Computed values

- strontium stannate (SrSnO$_3$) in Cmcm, (110)-oriented surface, 6.1 Å thick: r²SCAN+D3(BJ) calculated band-gap energy 2.44 eV; vs measured: bulk SrSnO3 (perovskite, Pnma): optical gap = 4.06 eV